We ran HSE06 on the (100) surface of ordered In0.2Ga0.2Al0.6P (space group Imm2, orthorhombic) (t_film = 3.9 Å) and found that its calculated smallest direct gap is 2.616 eV.
When a neutral Ca vacancy defect (VCa) (site 1 of 3) in SrCa5Ag6 (space group P2/m, monoclinic) (vs. pure elements, 24 atoms/cell) is calculated with GGA-PBEsol, the energy of formation is 0.71 eV.
We ran r²SCAN on neutral H in an interstitial position (H_{i}) in Y2AgGa9 (space group P4/mmm, tetragonal) (vs. pure elements, 24 atoms/cell) and found that its energy of formation is 0.33 eV.
When a neutral Pt vacancy defect (VPt) (site 4 of 5) in NbMoPt14 (space group P4/mmm, tetragonal) (vs. pure elements, 32 atoms/cell) is calculated with GGA-PBEsol, the energy of formation is 1.54 eV.
When Sc3ZnAl3Ge2 (space group P31m, trigonal) is calculated with r²SCAN, the electronic density of states near the Fermi level (within about 0.4 eV) is 0.429 states/eV per atom.
When neutral antisite Fe on the Cu sublattice (FeCu) in CuFeCl3Br (space group P1, triclinic) (24-atom host supercell) is calculated with GGA-PBEsol (remark: doubtful: the moment doesn't fit the electron count, so bands are partly filled on this k-mesh), the net μ_spin per cell is 3.882 μB and the highest spin magnetic moment among all atomic sites is 3.486 μB.
When the (11-20) surface of KTlO2 (space group R-3m, rhombohedral) (t_film = 3.4 Å) is calculated with GGA-PBEsol, the surface energy σ is 0.51 J/m2.
We ran rev-vdW-DF2 on a Si-on-Ge substitution (SiGe) in chalcopyrite ZnGeAs2 (1 of 10 replaced) (remark: doubtful: it includes the strain energy of another functional's geometry) and found that its substitution energy is -0.15 eV.
When the (100) surface of LaFeSn3 (space group I4mm, tetragonal) (t_film = 9.3 Å) is calculated with r²SCAN, the electronic density of states near the Fermi level (within about 0.2 eV) is 0.527 states/eV per atom, the spin polarization around the Fermi energy is -47.56 % and the highest spin magnetic moment among all atomic sites is 2.575 μB.
When ordered Sr0.5Ca0.5Pt3Ga2 (space group P6/mmm, hexagonal) is calculated with r²SCAN, the density ρ is 12.08 g/cc, the average distance from each atom to its closest neighbor is 2.669 Å, the unit-cell parameter a is 5.632 Å, the c lattice constant is 7.893 Å, the mean Sr–neighbor distance (18 nearest neighbors) is 3.380 Å and the mean Ca–neighbor distance (18 nearest neighbors) is 3.373 Å.
We ran vdW-DF-cx on a neutral Si vacancy defect (VSi) (site 1 of 2) in Nb3WSi2C6 (space group P3m1, trigonal) (36-atom host supercell) and found that its electronic density of states near the Fermi level (within about 0.4 eV) is 0.466 states/eV per atom.
When Ir2PtNiAl4 (space group P4mm, tetragonal) is calculated with HSE06, the electronic density of states near the Fermi level (within about 0.2 eV) is 0.178 states/eV per atom.